DFT results

A neutral vacant hydrogen site (Va_{H}) (site 2 of 2) in Cs5H4Br (#12) (30-atom supercell, referenced to the pure elements) was studied in PBEsol+D3(BJ) (remark: doubtful: it includes the strain energy of another functional's geometry), where its formation energy equals 1.37 eV.